Computed values

the ordered In₀.₂₅Al₀.₇₅P₀.₇₅As₀.₂₅(010) surface (space group Cm) (4.0 Å film) was studied in PET-MAD-S 1.6 (machine-learned potential), where its surface energy equals 0.71 J/m². Within OFR2, a neutral vacancy on the N sublattice (site 4 of 4) in ordered In₁.₅Al₁.₅BN₄ (space group Cmm2) (32-atom cell) is found to have a net spin moment of the cell of 1 μB and a largest spin moment on one atom of 0.107 μB. The (101) surface of MgZr (space group P4/nmm) (8.7 Å film) was studied in HSE, where its work function equals 3.48 eV. Within HSE12s, the Pt₂Ag₃(101̄1) surface (space group R3̄m) (9.6 Å film) (remark: doubtful: it includes the strain energy of another functional's geometry) is found to have a surface energy of 1.26 J/m². Ca₂LaN₂ (space group C2/m) was studied in r2SCAN+D3(BJ), where its volume equals 21.8 Å³ per atom. Hf₄AuC₂P (space group P6̄m2) was studied in PET-OMAD-S (machine-learned potential), where its volume equals 15.4 Å³ per atom. A Co-for-Al substitution (11-fold site) in IrAl₃ (space group P6₃/mmc) (1.85% Co) was studied in r2SCAN-L, where its density of states within about 0.4 eV of the Fermi level equals 0.158 states/eV per atom. Within r²SCAN, the RbMo₃Se₃(0001) surface (space group P6₃/m) (8.9 Å film) is found to have an electron affinity of 4.15 eV.